Simulation summary

At the PBEsol level, alpha-WP$_2$ shows a formation energy of -0.48 eV per atom.

At the vdW-DF3-opt1 level, tetragonal intermetallic Sr$_2$Ag (I4/mcm) shows a volume of 35.8 Å³ per atom.

According to PBEsol, trigonal TaNb$_2$Si$_3$C$_6$ (P3m1) (on the lattice of TaTi2Si3C6) has a resistivity at 300 K of 110.7 μΩ cm.

At the HSE06 level, rhombohedral Ga$_4$AlN$_2$Sb$_3$ (R3m) shows a formation energy of 0.15 eV per atom.

At the PET-OMAD-S (machine-learned potential) level, tetragonal intermetallic Zr$_4$InGa (I422) shows an elastic constant C44 of 68.23 GPa, a Poisson's ratio (Hill average) of 0.276, a longitudinal speed of sound in a polycrystal of 4.852 km/s, a transverse speed of sound in a polycrystal of 2.699 km/s and an elastic Debye temperature of 324.0 K.

According to HSE06, monoclinic LaAlPAs (Cm) has a computed smallest direct gap of 0.679 eV.

At the OFR2 level, tetragonal CaRh$_2$GaSi (calcium rhodium gallium silicide) (I4mm) (at 15 GPa) shows a volume of 15.5 Å³ per atom.

At the PET-MAD-S 1.6 (machine-learned potential) level, orthorhombic Na$_3$Li$_3$TePo$_2$ (Imm2) shows a bulk modulus of 21 GPa.

According to N12, monoclinic Au$_6$Sb$_3$Te$_2$Se (Cm) (remark: doubtful: it includes the strain energy of another functional's geometry) has a formation energy of 0.04 eV per atom.

At the PBEsol level, rhombohedral NiO (nickel oxide) (R-3m) (-1.5% uniaxial strain along [11-20]) shows a mean transverse strain of 0.565 %.

At the r²SCAN level, trigonal PbGe$_8$Si$_3$ (P3m1) (at 4 GPa) shows a change in volume of -4.965 %.

At the PBEsol level, tetragonal LiCuSc$_2$Se$_4$ (lithium copper scandium selenide) (I-42m) (+3.6% shear strain between [100] and [001]) shows a lowest optical phonon at the zone centre (negative if imaginary) of 49.86 cm⁻¹, a mean electronic relative permittivity of 7.079 and a long-wavelength refractive index (mean over directions) of 2.661.

At the rigid-ion Morse (force field) level, hexagonal Gd$_2$O$_3$ (P-3m1) (+1.12% shear strain between [1-100] and [0001]) shows a lowest optical phonon at the zone centre (negative if imaginary) of 88.52 cm⁻¹.

At the LDA level, NaFeS2 (C2/m) (remark: not the ground state; doubtful) shows a formation energy of -0.79 eV per atom.

According to MACE-MPA-0 (machine-learned potential), orthorhombic BaTi$_2$N$_3$ (barium titanium nitride) (Immm) has a formation energy of -1.37 eV per atom.

At the PBEsol level, 2H-SiGe shows a volume of 21.2 Å³ per atom.